First-principles data

Si22C22O33H66 supercell representing low-k OSG (SiCOH) with one terminal methyl per Si, reaction Si-CH3 + CH3OH → Si-OCH3 + CH4 of one molecule with one Si-CH3 bond, at one 1.85 Å Si–C linkage selected for a low-energy final state, target Si bonded to 3 O and 1 C, leaving C to 3 H and 1 Si, with Si–C–X angles of 111°, 111° and 112° by r2SCAN+rVV10 (remark: this method missed its lab check on reaction energies; the glass is a bond-switching model) => free energy of reaction (each gas at 1 bar, with the by-product removed to the gas, 25 °C) -1.29 eV, free energy of reaction (each gas at 1 bar, with the by-product removed to the gas, 400 °C) -1.16 eV, free energy of reaction (each gas at 1 bar, with the by-product removed to the gas, 900 °C) -0.98 eV
gaseous CoCp(CO)(NMe3), name: carbonyl(cyclopentadienyl)(trimethylamine)cobalt by ωB97M-V//ωB97X-D3(BJ) (remark: a ground state's spin is unsure) => change in the cation's energy on relaxing from the neutral's geometry -0.59 eV
reaction Ru(dmpd)2* → Ru(CH3C(CH)CHC(CH2)CH3)(dmpd)* + H* on Ru(0001) precovered with 5.0 O per nm², 1.59 nm² cell, dmpd: 2,4-dimethylpentadienyl by rev-vdW-DF2 => C-H distance in the transition state (breaking bond) 1.59 Å, magnitude of the transition state's imaginary frequency (rigid slab) 641 cm-1, net Bader charge on the adsorbate in the transition state 0.03 e, zero-point correction to the forward barrier -0.17 eV
Ru2Al3 (I4/mmm, tetragonal), scandium diffusing by the vacancy mechanism, Ru sublattice, paired with V_Ru, rich limits at the elemental references or the onset of spontaneous vacancy formation, other compounds not considered by RPBE on r2SCAN geometries (remark: the same calculation in r2SCAN missed its lab check; a structure wasn't relaxed in its final electronic state; an upper bound; diffusion in real samples may be far faster) => activation energy of diffusion with equilibrium vacancies (Ru-rich) 4.81 eV, activation energy of diffusion with equilibrium vacancies (Al-rich) 3.12 eV
cubic yttrium oxide, (V_O–Si_Y) defect complex, charge +2, C1 symmetry, local vibrational mode: the 4th highest of 4, mostly of atoms other than the defect's Si by r2SCAN (remark: its lab check passed, but had no case like this) => harmonic wavenumber 731 cm-1, harmonic wavenumber (³⁰Si in place of ²⁸Si at the defect's Si) 729 cm-1
clean h-La2O3(0001) surface, C atom (bonded to 3 H and Si; one of 3 alike) of intact adsorbed SiMe3Cl, 0.83 nm⁻² coverage by HSE06 ΔSCF on r2SCAN+rVV10 geometries (remark: not checked against measurements; at best metastable, as a reacted form is lower; a little less sure, as it converged slowly) => core-level C 1s binding-energy shift (relative to C bonded to 3 H and Si in gaseous SiMe3Cl) -0.76 eV
InF3(01-12) slab, reaction In(acnac)3* → In vacancy + In(acnac)3(g) (acnac = 4-iminopent-2-en-2-olate) at a top In atom (originally bonded to 6 F), 1.17 nm² supercell by rev-vdW-DF2//r2SCAN+rVV10 (remark: not checked against measurements; a state may be metastable; crowded by its periodic images) => desorption energy of the etch product 3.26 eV
one Zr atom on substrate-free monolayer 1H-MoSe2 with an isolated O_Se point defect in the top Se sublayer, at its adsorption site for approach from above, sheet supercell of 81 atoms by r2SCAN+rVV10 => highest filled level relative to the vacuum (on the atom's side) -4.11 eV, lowest empty level relative to the vacuum (on the atom's side) -3.80 eV
α-cristobalite SiO2(101) surface with 2.4 trimethylsiloxy and 2.4 OH groups per nm², band of the C-H stretch of CH3 bonded to Si (one mode per cell) at the reacting site after the step O-H* + HfCl4 → O-HfCl3* + HCl, 1.6 nm² surface cell by PBEsol (remark: such values missed their lab check in r2SCAN+rVV10; one of several forms of this termination; the product may have lower forms) => harmonic wavenumber 3014 cm-1
amorphous indium gallium oxide with an atomic In:Ga ratio of 1:1, Ga atom (with a share of the trapped electrons; neighbours O at 1.86, 1.87 and 1.91 Å; nearest metal In at 2.60 Å; 4.75 Å from the defect) at interstitial H (charge -1; as a hydroxyl; nearest metals In at 2.4 Å, Ga at 2.6 Å, In at 2.8 Å, Ga at 3.1 Å and Ga at 3.3 Å) by r2SCAN (remark: a learned potential made the glass; metals trap two of the electrons, and in HSE06 such forms are almost never as stable as charge +1) => gain of s electrons in the atom's sphere (relative to the same atom without the defect) 0.10
bare rutile GeO2(110), ordered monolayer of the amine C8H19N (R-NH2 → RNH2*, R = octyl), molecular coverage 4.2 nm⁻², 3 per periodic cell by rev-vdW-DF2 (remark: not checked against measurements; sensitive to the slab's thickness; not every molecule is bonded to the surface) => reaction energy per molecule (from the uncoated surface and the gas, negative if favourable) -1.96 eV, reaction energy per area (from the uncoated surface and the gas, negative if favourable) -8.2 eV/nm²
anatase TiO2 (I41/amd), Cu on Ti's site, net spin 3 μB at charge 0 and 2 μB at charge -1 by DD-r2SCAN (remark: the same atoms are lower as another defect) => mass-weighted displacement ΔQ between the charge states (0/-1) 2.44 amu^½ Å, largest displacement of an atom between the charge states (0/-1) 0.20 Å
clean GaAs(001)-c(4×4)α, reaction Sb2(g) → Sb2* (adsorption of a growth species), 1.28 nm² cell by RPBE//r2SCAN+rVV10 (remark: not checked against measurements) => adsorption energy (negative if bound) -1.06 eV
amorphous indium zinc oxide with an atomic In:Zn ratio of 1:5, Zn atom (bonded to 4 O at 1.93 to 2.05 Å), quenched, defect-free, sample ID 3 by r2SCAN (remark: such values missed their lab check; a learned potential made the glass) => quadrupole coupling C_Q of ⁶⁷Zn -26.4 MHz, field-gradient asymmetry η 0.43
ZnSnO3 in non-crystalline form, reaction Sn-O + NH3 → Sn-NH2 + H-O of one molecule with one Sn-O bond, single typical site, bond length 2.04 Å, target Sn coordination: 6 O, leaving O coordination: 2 Sn and 1 Zn, angles to the bond at O: 127°, 128° by r2SCAN+rVV10 (remark: barely checked against measurements; a learned potential made the glass; other bonds change too; probably about 0.2 eV too low, to judge by coupled cluster on molecules; the search is unsure in glasses with a metal; includes the molecule's move from another atom, where it may react more easily; a higher saddle may lie on the way) => activation barrier (from the molecule's lowest state beside the bond) 1.19 eV
2H-WSe2:Os (P63/mmc, [Os] = 6.7×10²⁰ cm⁻³, 4.17% of W sites), bulk layered crystal, periodic array of neutral dopants, at the undoped r2SCAN+rVV10 lattice, site symmetry mm2 by r2SCAN+rVV10 (remark: not checked against measurements) => mean nearest-neighbor distance of Os 2.507 Å, shortest nearest-neighbor distance of Os 2.437 Å, longest nearest-neighbor distance of Os 2.542 Å, displacement of Os from the lattice site 0.32 Å, mean nearest-neighbor distance of the replaced atom in the undoped host 2.533 Å, mean linear lattice strain if the cell were freed 0.039 %
titanium disilicide (TiSi2) (Cmcm, orthorhombic), interstitial antimony (Sb_i) diffusion, axes a < c < b by r2SCAN => Bader charge of Sb (at the transition state) -0.53 e, magnetic moment of Sb (at the transition state) 0 μB, relaxation volume (at the transition state) 35.9 Å³, shortest Sb-Si distance (at the transition state) 2.53 Å, shortest Sb-Ti distance (at the transition state) 2.59 Å
ZrC (Fm-3m), Ge migration by the vacancy mechanism, on C's site, paired with a vacancy of C, rich limits set by the pure elements or spontaneous vacancies, ignoring other compounds by PBEsol on r2SCAN geometries (remark: the same calculation in r2SCAN missed its lab check; diffusion in real samples may be far faster) => activation energy of diffusion with equilibrium vacancies (Zr-rich) 2.85 eV, activation energy of diffusion with equilibrium vacancies (C-rich) 3.82 eV
m-phase HfO2(001) on an amorphous SiO2 layer, O atom (bonded to 2 Si at 1.59 to 1.60 Å with an angle of 155°; 2.5 Å from the defect's centre; 2.1 Å into the amorphous SiO2 from the interface) at interstitial H (charge -1; 4.1 Å into the amorphous SiO2 from the interface) in a stack by PBEsol ΔSCF on HSE06 geometries (remark: atoms' shifts narrowly missed their lab check; one small model of the interface; includes this model's interface dipole) => core-level O 1s binding-energy shift (relative to the mean line inside the monoclinic HfO2 without the defect) 0.99 eV, initial-state part of the O 1s shift (relative to the mean line inside the monoclinic HfO2 without the defect) -0.53 eV, final-state (screening) part of the O 1s shift (relative to the mean line inside the monoclinic HfO2 without the defect) 1.52 eV
monoclinic (P21/c) ZrO2 with Sr on 6.25% of the cation sites and Ta on 12.5% of the cation sites, stress-free, one quasi-random Zr26Ta4Sr2O64 cell by HSE06 on r2SCAN+rVV10 geometries (remark: not checked against measurements) => highest filled level relative to the polar Pca21 phase's (aligned at the anions) -0.03 eV, lowest empty level relative to the polar Pca21 phase's (aligned at the anions) -0.12 eV
shorted capacitor of polar (Pca21) Hf0.5Zr0.5O2 (001) on Ti-ended TiN(111) and under Mo(110), 8 cation planes thick, ordered alloy, rock-salt TiN and bcc Mo strained to fit the film, abrupt single-domain model, polarization counted from cubic fluorite by PBEsol on r2SCAN+rVV10 geometries (remark: not checked against measurements) => difference between the polarities in the two interfaces' mean electron barrier (polarized up minus down) 0.34 eV, energy difference between the polarities (polarized up minus down) -0.48 J/m²
the gas-phase ion-pair formation e⁻ + SiF3(SMe) → SiF3⁻ + SMe⁺ (rearranged) + e⁻ by ωB97M-V//ωB97X-D3(BJ) (remark: not checked against measurements) => thermochemical threshold energy at 0 K 9.37 eV
Si–O bond cleavage of Si(C2H5)(CH3)2–OSiH3 by HF in aqueous solution (cluster model of a silylated oxide or low-k dielectric film), adduct-free direct pathway, 1 M etchant, 3 added explicit waters by PBE0-D3(BJ)/SMD//B3LYP-D4 (remark: this method missed its lab check) => Gibbs energy barrier at 25 °C (largest rise from the reactants or any minimum reached first) 109.9 kJ/mol, log10 of the Eyring rate per bond in s⁻¹ (25 °C, 1 mol/L of etchant) -6.5
a single Cu adatom at an A step (with a square microfacet) of Ti(0001) by r2SCAN+rVV10 (remark: this method missed its lab check on barriers; the program warned about an electronic state) => hopping barrier on the upper terrace 0.013 eV, Ehrlich-Schwoebel barrier by a hop (descent saddle less terrace saddle) 0.739 eV, Ehrlich-Schwoebel barrier by exchange (descent saddle less terrace saddle) 0.226 eV
bare Au(111), Al atom (in C2H6Al; bonded to 2 C, and to 2 Au of the surface) of the adsorbed product of the step AlMe3 → AlMe2* + Me*, coverage 0.86 per nm² by r2SCAN+rVV10 (remark: the real surface's full reconstruction is left out; the product may have lower forms) => bond length Al-C 1.96 Å, shortest bond length Al-Au (to the surface) 2.58 Å, longest bond length Al-Au (to the surface) 2.60 Å, height above the adsorbate-free surface's top heavy atom 2.2 Å
amorphous gallium zinc oxide with an atomic Ga:Zn ratio of 1:2, Zn atom (bonded to 4 O; 3.32 Å from the defect) at an O vacancy holding one H (charge -1; as H on metal; the missing O was bonded to 3 Ga; nearest metals Ga at 1.5 Å, Ga at 1.9 Å, Ga at 2.0 Å, Zn at 2.5 Å and Zn at 3.4 Å) by HSE06 on r2SCAN geometries (remark: such values missed their lab check; a learned potential made the glass; it may ionize in a larger cell; metals trap two of the electrons, and in HSE06 such forms are almost never as stable as charge +1) => quadrupole coupling C_Q of ⁶⁷Zn 18.0 MHz
Ru diffusion along the coincidence interface of Cu(111) with bcc Ta(110), near-coincidence match 14:10, rotated through 10.2°, Ta layer strained in plane by 3.1% and -2.7% by PBEsol (remark: the same calculation in r2SCAN missed its lab check; an idealized interface) => energy of the substitutional Ru above the most stable state of Ru there 0.00 eV
molybdenite (molybdenum disulfide) (P63/mmc, hexagonal), (N_S–N_S) defect complex, 2H polytype, at the measured lattice, charge 0, D3h symmetry, local vibrational mode: the 4th highest of 4, mostly of atoms other than the defect's N and N, in a phonon gap by r2SCAN (remark: its lab check passed, but had no case like this; the structure may be metastable in r2SCAN) => isotope shift of the harmonic wavenumber (¹⁵N in place of ¹⁴N at both of the defect's N) -0.3 cm-1
gas-phase oxidative addition Mo(EtCp)2 + CH3CH2I → Mo(C2H5)(EtCp)2I by ωB97M-V//ωB97X-D3(BJ) (remark: this method missed its lab check on activation energies; backside and radical paths weren't searched) => activation enthalpy at 298 K (from separated reactants, singlet path) 65.0 kJ/mol
W (Im-3m), ordered alloy with As on 1 of 16 W sites, neutral W15As cell of symmetry Pm-3m, in tension along [100], other stresses relaxed by r2SCAN => true tensile stress (at 14.2% tensile strain) 25.6 GPa, true tensile stress (at 15% tensile strain) 25.5 GPa, true tensile stress (at 16.2% tensile strain) 24.8 GPa, true tensile stress (at 17.5% tensile strain) 23.8 GPa
IGZO (InGaZnO4) (P2/m, monoclinic), (O_i–O_i) defect complex, cation-ordered cell, M = 1 μB at charge +1, M = 0 μB at charge 0 by DD-r2SCAN (remark: one charge is never the lowest (negative U); the pair isn't bound at some charges) => mass-weighted displacement ΔQ between the charge states (+1/0) 4.81 amu^½ Å, largest displacement of an atom between the charge states (+1/0) 0.67 Å
wurtzite zinc oxide (P63mc, hexagonal), C_O center, total magnetic moment 1 μB for q = +3 and 0 μB for q = +2, metastable configuration at q = +3 by r2SCAN (remark: one charge is never the lowest (negative U)) => mass-weighted displacement ΔQ between the charge states (+3/+2) 6.14 amu^½ Å, largest displacement of an atom between the charge states (+3/+2) 0.41 Å